Simulation summary

zinc-blende-type ZnO alloyed with Li and Al at cation fractions of 4.17% and 4.17%, respectively, stress-free, one quasi-random Zn44Li2Al2O48 cell by r2SCAN+rVV10 => average Bader charge per Zn atom 1.28 e, average Bader charge per Al atom 2.56 e, average Bader charge per Li atom 0.89 e, average Bader charge per O atom -1.32 e
amorphous-phase La2Si2O7, reaction Si-O + NH3 → Si-NH2 + H-O of one molecule with one Si-O bond, at one 1.71 Å bond picked as typical, with the attacked Si bonded to 4 O, and the leaving O to 2 Si and 1 La at angles of 88° and 127° to the bond by transition-state theory on r2SCAN+rVV10 (remark: not checked against measurements; a learned potential made the glass; other bonds change too; the highest of 2 saddles; includes the molecule's move from another atom, where it may react more easily; rough, as the saddle's unstable mode wasn't resolved; a higher saddle may lie on the way; no tunnelling or back reaction) => log₁₀(k_0/s⁻¹) at 25 °C, with the zero-point term absorbed into the prefactor k_0 14.3, log₁₀(k_0/s⁻¹) at 400 °C, with the zero-point term absorbed into the prefactor k_0 13.8, log₁₀(k_0/s⁻¹) at 900 °C, with the zero-point term absorbed into the prefactor k_0 13.8
zinc-blende InP, phosphorus–beryllium complex (PIn–BeIn), charge -1, Cs symmetry, local vibrational mode: the highest of 13 found about its light atoms by PBEsol at r2SCAN's lattice (remark: further local modes may be missing; the cell may be too small) => harmonic mode frequency ω (64-site supercell, Brillouin zone sampled at one point) 475 cm⁻¹
indium gallium oxide (amorphous, 2 In per 1 Ga), Ga atom (bonded to 5 O; 2.37 Å from the defect) at an O vacancy holding two H (charge +2; as one H on metal and a hydroxyl; the missing O was bonded to 1 In and 2 Ga; nearest metals Ga at 1.8 Å, Ga at 2.0 Å, In at 2.6 Å, In at 3.3 Å and In at 3.3 Å) by r2SCAN (remark: such values missed their lab check; a learned potential made the glass; includes a lasting rearrangement of the glass) => ⁷¹Ga QCC (C_Q) -20.4 MHz, quadrupolar asymmetry 0.18
non-crystalline In–Ga–Zn oxide with [In]:[Ga]:[Zn] = 3:2:1, Ga atom (with a share of the trapped electrons; neighbours O at 1.87, 1.90 and 2.02 Å; nearest metal Zn at 2.52 Å; 3.63 Å from the defect) at interstitial H (charge -1; as a hydroxyl; nearest metals Ga at 2.4 Å, In at 2.8 Å, Zn at 2.9 Å, Zn at 3.0 Å and Ga at 3.6 Å) by LAK ΔSCF on r2SCAN geometries (remark: not checked against measurements; a learned potential made the glass; it may ionize in a larger cell; metals trap two of the electrons, and in HSE06 such forms are almost never as stable as charge +1; includes a lasting rearrangement of the glass; without the cell's charged background, about 0.2 eV higher per unit of positive charge) => ΔE_B(Ga 2p) with respect to the pristine-film Ga average -0.91 eV
reaction Ru(cymene)(tmm)* + O* → Ru(cyclo[C(CH(CH3)2)CHCHC(CH2)CHCH])(tmm)* + OH* on Ru(0001) precovered with 7.5 O per nm², 1.59 nm² cell, cymene: p-cymene, tmm: trimethylenemethane by harmonic transition-state theory on RPBE//rev-vdW-DF2 (remark: may be too fast, as any rise to the separated fragments isn't counted) => log10 of the forward rate coefficient in s⁻¹ per surface site at 200 °C, for unit coverages of the reactants -4.8, log10 of the forward rate coefficient in s⁻¹ per surface site at 300 °C, for unit coverages of the reactants -1.9, log10 of the forward rate coefficient in s⁻¹ per surface site at 400 °C, for unit coverages of the reactants 0.1
non-crystalline In–Ga–Zn oxide with [In]:[Ga]:[Zn] = 2:3:1, O atom (bonded to 3 In and 1 Ga; 2.33 Å from the defect) at an O vacancy (charge +2; the missing O was bonded to 4 In; nearest metals In at 2.2 Å, In at 2.4 Å, In at 2.6 Å, Ga at 2.7 Å and In at 2.8 Å) by r2SCAN (remark: such values missed their lab check; a learned potential made the glass) => ¹⁷O quadrupolar coupling constant C_Q 4.60 MHz, quadrupolar asymmetry 0.62
Re [P63/mmc], free-standing 1.12 nm thick (0001) film, 5 atomic layers, 300 K, current along [11-20] by PBEsol on rescaled r2SCAN geometries (remark: not checked against measurements) => G_ball/W 18.8 G₀/nm, ballistic conductance per unit cross-sectional area 1.31 ×10¹⁵ S/m², ballistic conductance per unit area relative to bulk 1.13, σ/σ_bulk in the constant relaxation time approximation with τ = τ_bulk 1.29
the gas-phase dissociative electron attachment e⁻ + MoO2Cl2(thf) → MoO2Cl2⁻ + THF, thf: tetrahydrofuran by ωB97M-V//ωB97X-D3(BJ) (remark: not checked against measurements) => reaction threshold energy from thermochemistry at 0 K -2.20 eV
breaking of the Al-N bond in a cluster model of AlN, Al(OH)F(H2O)-NHAl(OH)2(H2O), on reaction with OH⁻ in the aqueous phase, 3 further explicit waters, etchant at 1 mol/L, hydrolysis by ωB97M-V/SMD//B3LYP-D4 (remark: this method missed its lab check; the metal has fewer neighbors than in many solids, so may react far more easily than its film; the metal may hold too few waters; ωB97M-V's barriers on metals are below measured ones; forms with a further bridge, which can be much lower, were left out) => Gibbs energy of activation at 25 °C taken as the largest increase from the reactants or any preceding minimum 46.4 kJ/mol, log10 of the Eyring rate constant per bond (s⁻¹) at 25 °C and 1 M etchant 4.7
non-crystalline SiO2 with free OH at an areal density of 1.4 nm⁻², etch step (*O)2Si(OH)2 + H2O(g) → (*O)Si(OH)3 + *OH (H2O breaking the Si-O back bond; once the site has reacted with 1 H2O), at the Si that starts bonded to O at 1.61, O at 1.62, O at 1.63 and O at 1.63 Å, whose 1.63 Å bond breaks, 1.45 nm² cell by RPBE//r2SCAN+rVV10 (remark: not checked against measurements; one patch of a glass that a learned potential made; one site of one small amorphous model; the surface is metastable, as it has a lower form) => ΔE_ads prior to reaction (< 0 when bound) -0.16 eV, reaction energy from separated reactants to product 0.21 eV, reaction energy E_rxn of product formation at the best site located, referenced to infinitely separated reactants -0.39 eV
non-crystalline In–Ga–Zn oxide with [In]:[Ga]:[Zn] = 1:3:2, Ga atom (bonded to 5 O; to 4 O without the defect; 2.81 Å from the defect) at an O vacancy (charge +2; the missing O was bonded to 1 In and 2 Ga; nearest metals In at 2.2 Å, Ga at 2.4 Å, Ga at 2.8 Å, Ga at 2.9 Å and Zn at 3.0 Å) by HSE06 on r2SCAN geometries (remark: such values missed their lab check; a learned potential made the glass; the sign means little, as η is near 1) => ⁷¹Ga QCC (C_Q) 14.5 MHz
reactant complex (RC) of the protolysis Al(NH2)F2(g) + NH3(g) → Al(NH2)2F(g) + HF(g), singlet by ωB97M-V//ωB97X-D3(BJ) (remark: not checked against measurements) => enthalpy relative to the separated reactants at 298 K -130.6 kJ/mol
wurtzite GaN [P63mc], Fe on Ga's site next to P on N's site, charge 0, spin 5/2, about C3v symmetry, nucleus: Ga with 3 N at 1.93 to 1.94 Å and 1 P at 2.22 Å, 3.69 Å from the atom with the most spin, mean of 3 alike by r2SCAN on HSE06 geometries => ⁶⁹Ga quadrupole coupling constant 2.03 MHz, ∫(ρ↑ − ρ↓) dV over the atom's Voronoi cell 0.022 electrons
hexagonal La2O3 [P-3m1, no. 164], zirconium–silicon complex (ZrLa–SiLa), charge +1, spin 1/2, about Cs symmetry, nucleus: La with 7 O at 2.40 to 2.66 Å, 4.01 Å from the atom with the most spin, mean of 2 alike by DD-PBE0 on HSE06 geometries (remark: hardly checked against measurements for such a metal; this charge is never the stable one; the isotropic part lacks core polarization) => isotropic hyperfine constant a_iso of ¹³⁹La 20.6 MHz, ¹³⁹La dipolar hyperfine term A_dip (A∥ = A_iso + 2A_dip) 0.89 MHz
amorphous HfO2 bearing F, in a rearranged configuration, recoil ejection of HfF from the surface, kick along the outward normal to the group HfF as a whole with ligands that it shared with its neighbours, which has 4 Hf-O, 2 Hf-F and 1 F-Hf bonds to the surface and whose Hf lies 3.49 Å below the highest atom, 1.19 nm² cell at 0 K, one trajectory after a recoil of 26.12 eV, the departing fragment being the kicked atoms with any ligands that hung on them, less any that have broken away by r2SCAN molecular dynamics (remark: a learned potential made the glass) => drag-back force on the escaping fragment at 231.98 fs 2.83 eV/Å, drag-back force on the escaping fragment at 260.64 fs -0.12 eV/Å, drag-back force on the escaping fragment at 292.29 fs 1.41 eV/Å